1. fluorite calcium fluoride, Zr incorporated on the Ca sublattice: r2SCAN with HSE06 band edges (remark: less sure for a partly filled d or f shell; the host's gap may be too narrow) transition level above valence band (+2/+1) 6.10 eV, transition level below conduction band (+2/+1) 3.34 eV, transition level above valence band (+1/0) 7.45 eV, transition level below conduction band (+1/0) 2.00 eV